Task: estimate the ωB97X-D3(BJ) result for gaseous Ti(C5Me5)(OMe)2⁺ (singlet, cation of: dimethoxo(pentamethylcyclopentadienyl)titanium).
Answer: center-to-ligand d_min(Ti–C) 2.274 Å, longest Ti(center)–C(ligand) distance 2.312 Å, Ti–O interatomic distance (central atom to ligand) 1.755 Å, C5Me5-Ti-O angle 123 degrees and bond angle ∠(O–Ti–O) 114 °

Q: What does ωB97X-D3(BJ) give for gaseous TiCpF2⁺ (singlet, cation of: (cyclopentadienyl)difluorotitanium)?
A: The center-to-ligand d_min(Ti–C) is 2.267 Å, the longest Ti(center)–C(ligand) distance is 2.315 Å, the Ti–F interatomic distance (central atom to ligand) is 1.734 Å, the Cnt–Ti–F angle (Cnt = cyclopentadienyl centroid) is 122 ° and the bond angle ∠(F–Ti–F) is 117 °.

Q: What does PBE0-D3(BJ) give for gaseous TiCpMe3?
A: The d_min(Ti-C), central atom to ligand is 2.082 Å, the longest Ti–C distance from central atom to ligand is 2.377 Å, the intrinsic atomic orbital charge on the central Ti is 1.39 e and the Bader charge of the central Ti atom is 1.92 e.

Q: What does PBE0-D3(BJ) give for gaseous [TiMe4]2?
A: The d_min(Ti-C), central atom to ligand is 2.071 Å, the longest Ti–C distance from central atom to ligand is 2.297 Å, the intrinsic atomic orbital charge on the central Ti is 1.36 e, the Bader charge of the central Ti atom is 1.95 e and the M–M distance, where M is the central atom is 2.934 Å.